DFT results

Mn4Rh4BiSb3 [P-43m, No. 215] by mBEEF (remark: doubtful: it includes the strain energy of another functional's geometry) => energy relative to the composition-weighted average of MnRhSb and MnRhBi in their F-43m forms 1.048 meV atom⁻¹